Calculations on Mg at the Hf position next to N at the O position in monoclinic HfO2 (P2_1/c) (charge 0, spin 1/2, on the O site with 3 Hf at a mean 2.08 Å, about C1 symmetry, nucleus: O with 3 Hf at 2.14 to 2.18 Å and 1 Mg at 2.29 Å, 2.67 Å from the atom with the most spin) with HSE06 yield a principal ¹⁷O hyperfine value (smallest in size) of -3.87 MHz, a principal ¹⁷O hyperfine value (middle in size) of -3.97 MHz, a principal ¹⁷O hyperfine value (largest in size) of -13.9 MHz and a core-polarization part of the isotropic ¹⁷O hyperfine coupling of 2.50 MHz.
Calculations on F at the O position next to Ge at the Al position in alpha-Al2O3 (charge -1, spin 1/2, about C1 symmetry, nucleus: O with 4 Al at 1.87 to 1.99 Å, 2.86 Å from the atom with the most spin) with HSE06 (remark: this charge is never the stable one) yield a principal ¹⁷O hyperfine value (smallest in size) of -37.5 MHz, a principal ¹⁷O hyperfine value (middle in size) of -37.5 MHz, a principal ¹⁷O hyperfine value (largest in size) of -49.8 MHz and a core-polarization part of the isotropic ¹⁷O hyperfine coupling of 2.52 MHz.